{"formula": "CaY2Ru", "sg": "P4/mmm", "case": "(110) surface, 7.2 Å film", "xc": "HSE06", "calculated band gap [eV]": 0.00}
{"formula": "(110) Au2 Mg1 Mn1 surface", "sg": "No. 123", "case": "4.5 Å thick layer", "xc": "PBEsol+SOC", "remark": "doubtful", "DOS near EF (about ±0.2 eV) [states/eV per atom]": 0.489}
{"formula": "B1 S4 Sr1 Y1", "sg": "No. 11", "case": "germanium-on-boron substitution, site fraction 1/4", "xc": "r2SCAN", "substitutional energy [eV]": 2.15}
{"formula": "Ge2 Nb1 Ru3", "sg": "No. 123", "xc": "PBEsol", "DOS near EF (about ±0.4 eV) [states/eV per atom]": 0.581}
{"formula": "La4 P1 Pd1 Se2", "sg": "No. 10", "xc": "MS1", "volume per atom [A^3/atom]": 28.3}
{"formula": "Cr1 Mg3 Pt12", "sg": "No. 123", "case": "calcium-on-magnesium substitution (site 1 of 2), site fraction 1/6", "xc": "PBEsol", "DOS near EF (about ±0.4 eV) [states/eV per atom]": 0.821, "spin polarization near EF [%]": 17.55, "net spin magnetisation per cell [Bohr magnetons]": 3.514, "largest local magnetic moment (spin contribution) [Bohr magnetons]": 2.220}
{"formula": "S1 Se1 Zr1", "sg": "No. 186", "case": "bismuth-on-sulfur substitution, site fraction 1/8", "xc": "r2SCAN+D3(BJ)", "remark": "doubtful: the moment doesn't fit the electron count, so bands are partly filled on this k-mesh", "calculated energy separation between the highest filled and lowest empty states [eV]": 0.000}
{"formula": "O4 Pu1 Sr1", "sg": "No. 166", "case": "phosphorus-on-oxygen substitution (4-fold site), site fraction 1/16", "xc": "PBEsol", "remark": "doubtful", "DOS near EF (about ±0.4 eV) [states/eV per atom]": 0.668, "spin polarization near EF [%]": 93.63}
{"formula": "Cl6 Li1 Na2 Tl1", "sg": "No. 146", "xc": "r2SCAN", "lattice parameter along the a axis [Å]": 6.667, "lattice constant c [Å]": 20.02}
{"formula": "Hf4 S1 Se9 Zr1", "sg": "No. 156", "case": "neutral selenium vacancy (site 3 of 9), supercell size: 45 atoms, reference: pure elements", "xc": "rVV10", "defect formation energy [eV]": 3.52}
{"formula": "Sc2 Se3", "case": "ultrathin sheet", "xc": "TASK", "ionisation energy [eV]": 6.91}
{"formula": "Al1 Pb2 Zr5", "sg": "No. 140", "xc": "HSEsol", "DOS near EF (about ±0.4 eV) [states/eV per atom]": 0.718}